We ran ωB97M-V//r2SCAN+rVV10 on the reaction O-Si(nPr)(OMe)2* + H2O + H2O → O-Si(nPr)(OH)(OMe)* + MeOH + H2O (co-reactant's ligand exchange; following O-H* + Si(nPr)(OMe)3 → O-Si(nPr)(OMe)2* + MeOH; the grafted Si is bonded to one O of the surface) on α-cristobalite SiO2(101) with 4.9 single silanols per nm² (1.63 nm² cell) (remark: not checked against measurements) and found that its co-adsorption energy of both molecules before reaction (negative if bound) is -1.12 eV, its reaction energy (from the separated reactants to the separated products) is 0.09 eV, its reaction energy (from the separated reactants to the separated products, at the best site found) is -0.02 eV, its reaction energy (from the separated reactants to the adsorbed products, before desorption) is -0.93 eV and its desorption energy of both gaseous products is 1.02 eV.